Simulation summary

formula, space group, case, functional, remark, result
4H-SiC, P63mc, "vanadium (V, which isn't a vacancy) on Si's site next to interstitial H, on the hexagonal site of Si, net spin 2 μB at charge 0 and 1 μB at charge -1, in a metastable form at charge 0", DD-r²SCAN, "a lower electronic state was found; other motions may carry the capture; the carrier moves to other atoms on the way, and a lower barrier may exist; one vibration describes it poorly; such barriers missed their lab check, and real ones can be far lower", Marcus capture barrier (hole capture at charge -1) 0.04 eV
α-Al2O3, -, "N dopant on an O site adjacent to a Ca dopant on an Al site (N_O–Ca_Al), in its lowest form at each charge", HSE, its two charges lie on unlike sites or axes; not checked against measurements, transition level above valence band (0/-1) 2.29 eV; pressure coefficient of the transition level's height above the valence band (0/-1) 2 meV/GPa; pressure coefficient of the transition level's depth below the conduction band (0/-1) 49 meV/GPa